1. tetragonal TbB4 (terbium tetraboride) (#127): vdW-DF3-opt2 lattice constant a 7.087 Å, c 4.011 Å; vs observed: a = 7.118, c = 4.029 Å (tetragonal)
2. orthorhombic NiSO4 (nickel sulphate) (#63): r2SCAN+rVV10 enthalpy of formation -1.46 eV/atom; vs observed: formation enthalpy = -213 kcal/mol (298 K, dissociation pressure)